First-principles data

an unsupported (-111) nanosheet comprising 5 cationic layers of m-HfO2 (P21/c) (pristine surfaces, ε_biaxial = -3%) was studied in r2SCAN+rVV10 (remark: this method missed its lab check), where its relative change in interlayer spacing from the bulk value for cation layers 1 and 2 (layer 1 at the surface, mean of the two faces) equals 1.4 % and its relative change in interlayer spacing from the bulk value for cation layers 2 and 3 (layer 1 at the surface, mean of the two faces) equals 1.5 %. an isolated slab with 5 metal-atom layers built from bulk P42/nmc ZrO2 in the (101) orientation (indexed with a = 3.6 Å, b = 3.6 Å, c = 5.2 Å, coverage of 6 H2O per 45 Å² on each surface) was studied in r2SCAN+rVV10 (remark: not checked against measurements), where its relative change in interlayer spacing from the bulk value for cation layers 1 and 2 (layer 1 at the surface, mean of the two faces) equals 1.0 % and its relative change in interlayer spacing from the bulk value for cation layers 2 and 3 (layer 1 at the surface, mean of the two faces) equals 0.5 %. an isolated slab with 10 metal-atom layers built from bulk P42/nmc Hf0.5Zr0.5O2 in the (101) orientation (hkl relative to a 3.6 Å × 3.6 Å × 5.2 Å cell, alternating Hf and Zr cation planes, unpassivated) was studied in r2SCAN+rVV10 (remark: this method missed its lab check), where its relative change in interlayer spacing from the bulk value for cation layers 1 and 2 (layer 1 at the surface, mean of the two faces) equals -1.9 %, its relative change in interlayer spacing from the bulk value for cation layers 2 and 3 (layer 1 at the surface, mean of the two faces) equals -0.2 %, its relative change in interlayer spacing from the bulk value for cation layers 3 and 4 (layer 1 at the surface, mean of the two faces) equals -0.1 %, its relative change in interlayer spacing from the bulk value for cation layers 4 and 5 (layer 1 at the surface, mean of the two faces) equals 0.0 % and its relative change in interlayer spacing from the bulk value for cation layers 5 and 6 (layer 1 at the surface, mean of the two faces) equals 0.1 %.